Crystal	Symmetry	Method	Result
Sr2Pt4AgSi3	No. 115	DFT (r2SCAN)	plasma frequency 4.39 eV; rms Fermi velocity 5.50 ×10⁵ m/s; resistivity times mean free path 14.9 ×10⁻¹⁶ Ω m²; lowest plasma frequency 3.15 eV; highest plasma frequency 4.89 eV; resistivity times mean free path along best axis 11.9 ×10⁻¹⁶ Ω m²
Cu2Au8Ge	Immm	DFT (r2SCAN)	plasma frequency 5.76 eV; rms Fermi velocity 8.20 ×10⁵ m/s; resistivity times mean free path 12.6 ×10⁻¹⁶ Ω m²; lowest plasma frequency 4.99 eV; highest plasma frequency 6.48 eV; resistivity times mean free path along best axis 9.90 ×10⁻¹⁶ Ω m²
SrFeGe	No. 129	r2SCAN+rVV10	plasma frequency 0.58 eV; rms Fermi velocity 2.32 ×10⁵ m/s; resistivity times mean free path 388 ×10⁻¹⁶ Ω m²; lowest plasma frequency 0.26 eV; highest plasma frequency 0.69 eV; resistivity times mean free path along best axis 286 ×10⁻¹⁶ Ω m²
CaIn6Bi	No. 65	DFT (r2SCAN)	plasma frequency 5.97 eV; rms Fermi velocity 8.90 ×10⁵ m/s; resistivity times mean free path 13.0 ×10⁻¹⁶ Ω m²; lowest plasma frequency 5.76 eV; highest plasma frequency 6.17 eV; resistivity times mean free path along best axis 12.5 ×10⁻¹⁶ Ω m²
Mg6Pd2Ag	No. 164	DFT (r2SCAN)	plasma frequency 7.19 eV; rms Fermi velocity 10.4 ×10⁵ m/s; resistivity times mean free path 10.1 ×10⁻¹⁶ Ω m²; lowest plasma frequency 6.86 eV; highest plasma frequency 7.35 eV; resistivity times mean free path along best axis 9.76 ×10⁻¹⁶ Ω m²
Ta4VRu3	P4/mmm	DFT (r2SCAN)	plasma frequency 3.86 eV; rms Fermi velocity 4.15 ×10⁵ m/s; resistivity times mean free path 15.0 ×10⁻¹⁶ Ω m²; lowest plasma frequency 3.66 eV; highest plasma frequency 3.96 eV; resistivity times mean free path along best axis 14.2 ×10⁻¹⁶ Ω m²
Ca2Pd4GeSb3	No. 115	DFT (r2SCAN)	plasma frequency 4.72 eV; rms Fermi velocity 6.31 ×10⁵ m/s; resistivity times mean free path 14.7 ×10⁻¹⁶ Ω m²; lowest plasma frequency 4.32 eV; highest plasma frequency 4.91 eV; resistivity times mean free path along best axis 13.3 ×10⁻¹⁶ Ω m²
FeNi14P	No. 123	DFT (r2SCAN)	plasma frequency 3.97 eV; rms Fermi velocity 2.37 ×10⁵ m/s; resistivity times mean free path 10.4 ×10⁻¹⁶ Ω m²; lowest plasma frequency 3.97 eV; highest plasma frequency 3.98 eV; resistivity times mean free path along best axis 10.1 ×10⁻¹⁶ Ω m²
Ti4SbAsN2	No. 187	DFT (r2SCAN)	plasma frequency 3.92 eV; rms Fermi velocity 3.87 ×10⁵ m/s; resistivity times mean free path 13.9 ×10⁻¹⁶ Ω m²; lowest plasma frequency 3.78 eV; highest plasma frequency 3.99 eV; resistivity times mean free path along best axis 12.9 ×10⁻¹⁶ Ω m²
Ca3Pd3Pt	No. 63	DFT (r2SCAN)	plasma frequency 3.18 eV; rms Fermi velocity 4.54 ×10⁵ m/s; resistivity times mean free path 24.2 ×10⁻¹⁶ Ω m²; lowest plasma frequency 2.54 eV; highest plasma frequency 3.96 eV; resistivity times mean free path along best axis 15.9 ×10⁻¹⁶ Ω m²
BaCu2Si	Cmcm	DFT (r2SCAN)	plasma frequency 4.04 eV; rms Fermi velocity 5.41 ×10⁵ m/s; resistivity times mean free path 17.2 ×10⁻¹⁶ Ω m²; lowest plasma frequency 2.26 eV; highest plasma frequency 4.69 eV; resistivity times mean free path along best axis 12.6 ×10⁻¹⁶ Ω m²
Pd2RuTe2	No. 72	DFT (r2SCAN)	plasma frequency 2.60 eV; rms Fermi velocity 3.30 ×10⁵ m/s; resistivity times mean free path 26.5 ×10⁻¹⁶ Ω m²; lowest plasma frequency 2.35 eV; highest plasma frequency 2.99 eV; resistivity times mean free path along best axis 22.3 ×10⁻¹⁶ Ω m²
ZrIn2	No. 65	DFT (r2SCAN)	plasma frequency 3.72 eV; rms Fermi velocity 5.83 ×10⁵ m/s; resistivity times mean free path 21.9 ×10⁻¹⁶ Ω m²; lowest plasma frequency 2.98 eV; highest plasma frequency 4.06 eV; resistivity times mean free path along best axis 18.0 ×10⁻¹⁶ Ω m²
skutterudite BaRu4Sb12	-	DFT (r2SCAN)	plasma frequency 1.62 eV; rms Fermi velocity 2.84 ×10⁵ m/s; resistivity times mean free path 59.1 ×10⁻¹⁶ Ω m²
Ca2Pd9Sn3	No. 63	DFT (r2SCAN)	plasma frequency 3.50 eV; rms Fermi velocity 4.45 ×10⁵ m/s; resistivity times mean free path 19.3 ×10⁻¹⁶ Ω m²; lowest plasma frequency 3.21 eV; highest plasma frequency 3.76 eV; resistivity times mean free path along best axis 17.8 ×10⁻¹⁶ Ω m²
SrNiPdGe2	No. 119	DFT (r2SCAN)	plasma frequency 5.09 eV; rms Fermi velocity 5.64 ×10⁵ m/s; resistivity times mean free path 11.1 ×10⁻¹⁶ Ω m²; lowest plasma frequency 4.96 eV; highest plasma frequency 5.15 eV; resistivity times mean free path along best axis 10.2 ×10⁻¹⁶ Ω m²
BaAu6Sn2	No. 123	DFT (r2SCAN)	plasma frequency 4.65 eV; rms Fermi velocity 8.35 ×10⁵ m/s; resistivity times mean free path 19.6 ×10⁻¹⁶ Ω m²; lowest plasma frequency 4.51 eV; highest plasma frequency 4.71 eV; resistivity times mean free path along best axis 19.0 ×10⁻¹⁶ Ω m²
Fe2IrB	No. 63	DFT (r2SCAN)	plasma frequency 4.34 eV; rms Fermi velocity 4.17 ×10⁵ m/s; resistivity times mean free path 12.6 ×10⁻¹⁶ Ω m²; lowest plasma frequency 4.24 eV; highest plasma frequency 4.52 eV; resistivity times mean free path along best axis 11.5 ×10⁻¹⁶ Ω m²
HfRuAl3	No. 221	DFT (r2SCAN)	plasma frequency 2.42 eV; rms Fermi velocity 2.96 ×10⁵ m/s; resistivity times mean free path 27.5 ×10⁻¹⁶ Ω m²
Y6NiRu	No. 26	DFT (r2SCAN)	plasma frequency 1.47 eV; rms Fermi velocity 1.40 ×10⁵ m/s; resistivity times mean free path 34.9 ×10⁻¹⁶ Ω m²; lowest plasma frequency 1.39 eV; highest plasma frequency 1.61 eV; resistivity times mean free path along best axis 30.7 ×10⁻¹⁶ Ω m²
MnCo4Ga3	Pmmm	DFT (r2SCAN)	plasma frequency 3.38 eV; rms Fermi velocity 3.91 ×10⁵ m/s; resistivity times mean free path 18.1 ×10⁻¹⁶ Ω m²; lowest plasma frequency 2.32 eV; highest plasma frequency 3.94 eV; resistivity times mean free path along best axis 13.3 ×10⁻¹⁶ Ω m²
ordered LaTe0.8S0.2	No. 139	r2SCAN+rVV10	plasma frequency 3.75 eV; rms Fermi velocity 5.34 ×10⁵ m/s; resistivity times mean free path 19.9 ×10⁻¹⁶ Ω m²; lowest plasma frequency 2.42 eV; highest plasma frequency 4.26 eV; resistivity times mean free path along best axis 15.6 ×10⁻¹⁶ Ω m²
Hf2Fe12P7	P-6	DFT (r2SCAN)	plasma frequency 1.18 eV; rms Fermi velocity 1.47 ×10⁵ m/s; resistivity times mean free path 67.4 ×10⁻¹⁶ Ω m²; lowest plasma frequency 0.59 eV; highest plasma frequency 1.87 eV; resistivity times mean free path along best axis 28.3 ×10⁻¹⁶ Ω m²
Y4CuZn2Al	No. 166	DFT (r2SCAN)	plasma frequency 3.55 eV; rms Fermi velocity 3.92 ×10⁵ m/s; resistivity times mean free path 16.2 ×10⁻¹⁶ Ω m²; lowest plasma frequency 3.54 eV; highest plasma frequency 3.55 eV; resistivity times mean free path along best axis 15.9 ×10⁻¹⁶ Ω m²